DFT results

The reaction O-Ru(C5H5)* + O3 → O-Ru(C5H5O3)* (oxidant's insertion; following O-H* + RuCp2 → O-Ru(C5H5)* + CpH; the grafted Ru is bonded to one O and one OH of the surface) on α-cristobalite SiO₂(101) with 4.9 single Si-OH groups per nm² (1.63 nm² cell) was studied in RPBE//r2SCAN+rVV10 (remark: not checked against measurements; the surface has already gained unpaired spins), where its adsorption energy before reaction (negative if bound) equals -0.44 eV. Within RPBE//r2SCAN+rVV10, the reaction Si3H8(g) → Si2H5* + SiH3* (dissociative adsorption; Si2H5 goes to the Ge atom and SiH3 to the Sn atom) at neighbouring atoms of two dimers in one row (bare Ge and bare Sn) on otherwise H-passivated Ge(001)-2×1 surface (2.56 nm² cell) (remark: not checked against measurements) is found to have an adsorption energy before reaction (negative if bound) of 0.41 eV and a reaction energy (from the separated reactants to the product) of -0.75 eV.